Calculated properties

D011 Al3Ni, r²SCAN geometry, c < a < b setting
functional: PBEsol + Boltzmann transport with a constant relaxation time
remark: the same calculation in r2SCAN missed its lab check on Hall coefficients for a constant mean free path; a component's sign depends on the scattering that is assumed
ordinary low-field Hall coefficient RH for B ∥ a at 295 K (negative for electrons): 3.94 ×10⁻¹⁰ m³/C
ordinary RH (B ∥ b, B → 0, 295 K): -2.27 ×10⁻¹⁰ m³/C
low-field ordinary RH (295 K, H ∥ c): 0.505 ×10⁻¹⁰ m³/C
ordinary Hall effect (OHE) coefficient averaged over orientations at 295 K (weak field, negative for electrons): 0.725 ×10⁻¹⁰ m³/C

monoclinic hafnium oxide, point defect Li_{i}, M_tot = 1 μ_B at q = 0, M_tot = 0 μ_B at q = -1
functional: DFT-r2SCAN
remark: one charge is never the lowest (negative U); one charge would lose its carrier to a band; from an extrapolated curve; such barriers missed their lab check, and real ones can be far lower
activation barrier for capture of an electron at charge 0, Marcus model: 0.16 eV

Pb2ZrTiO6 (PZT 50/50) (R3m), point defect N_{i}
functional: r²SCAN with HSE06 band edges
remark: a lower state may be missing; a further charge may be stable
most positive stable charge state: 3 e

InGaZnO4 (R3m) with Sc on 25% of the Ga sites (3.1×10²¹ cm⁻³), crystal with Ga and Zn in separate layers, periodic array of neutral dopants, at the undoped r2SCAN lattice, no spin-orbit coupling
functional: LAK on r²SCAN geometries
remark: not checked against measurements
ΔEV on doping (host-core aligned): -0.005 eV
spectral weight retained by the valence band edge: 98 %
Sc share of the VB edge: 0.6 %
energy shift of the bottom of the conduction band on doping, with the cores of the host atoms lined up: 0.241 eV
Bloch character retained by the conduction band edge: 93 %
projection of the CBM state onto Sc: 1.7 %

wurtzite AlN co-doped with Ca (16.7% of cation sites) and Si (16.7% of cation sites), cell relaxed to zero stress, single Al32Ca8Si8N48 SQS, lowest-energy polarization inversion path found with no imposed uniformity, 48 f.u.
functional: DFT-PBEsol
remark: not checked against measurements
ferroelectric switching barrier: 63.6 meV per formula unit

amorphous MoO3 with 4.1 × 10¹⁴ OH/cm² (model of Mo native oxide), reaction O-H* + Ru(dmbd)(CO)3 → O-Ru(CO)3(dmbd·H)* (Ru(dmbd)(CO)3 = tricarbonyl(2,3-dimethylbutadiene)ruthenium), surface cell area 1.46 nm², p = 10 Pa
functional: transition-state theory on rev-vdW-DF2//r²SCAN+rVV10
remark: this method missed its lab check on sticking probabilities; a lower path may exist; a structure isn't fully relaxed; one patch of a glass that a learned potential made; the path was followed in a higher electronic state
lg(k_rev/s⁻¹), T = 250 °C: 6.2

second transition state in the aqueous oxidation of the Si-Ge bond of Si(OH)3-GeH3 (a cluster model of SiGe) by H2O2, 3 further explicit waters, etchant at 1 mol/L, multistep oxidation; at this point: Ge-O forms, Si-Ge breaks, O-O breaks and 2 H transfers
functional: ωB97M-V/SMD//B3LYP-D4
Si-Ge WBO (bond to leaving group): 0.61
q_IAO(central Si): 1.66 e
IAO-derived partial atomic charge on the Ge being displaced: 0.05 e

wurtzite AlN co-doped with Mg (16.7% of cation sites) and Zr (16.7% of cation sites), (0001) film, -1% biaxial strain, one Al32Mg8Zr8N48 SQS
functional: r²SCAN+rVV10
mean Born effective charge of Al, ⊥ c: 2.61 e
mean Born dynamical charge of Al along [0001] or [001] (c axis): 2.73 e
mean Born effective charge of Mg, ⊥ c: 1.84 e
mean Born dynamical charge of Mg along [0001] or [001] (c axis): 2.02 e
mean Born effective charge of Zr, ⊥ c: 3.86 e
mean Born dynamical charge of Zr along [0001] or [001] (c axis): 4.15 e